Simulation summary

At the r2SCAN ΔSCF on r2SCAN+rVV10 geometries level, a surface Ir atom (bonded to 9 Ir, and to Cl of the adsorbate; 1.2 Å below the adsorbate-free surface's top heavy atom; one of 2 alike) beside reacted NbCl5 (split into Cl4Nb (on Ir and O) and Cl (on Ir)) on Ir(111), with a quarter layer of O in fcc hollows (2×2) (coverage 0.98 per nm²) (remark: its lab check passed, but had no case like this; other products may be lower) shows an Ir 4f7/2 binding energy (referenced to the Fermi level, calibrated to one measured line) of 60.62 eV, an Ir 4f7/2 relative binding energy (substrate line set to zero) of -0.19 eV, an initial-state Ir 4f7/2 chemical shift referenced to the substrate signal of -0.22 eV and a final-state contribution to the Ir 4f7/2 core-level shift relative to the substrate peak of 0.03 eV.